monoclinic Cs3Rb2NpO6 (C2/m)
functional: HSE06
computed band gap: 3.25 eV

tetragonal BiGaO3 (P4mm)
functional: HSE06
computed band gap: 2.96 eV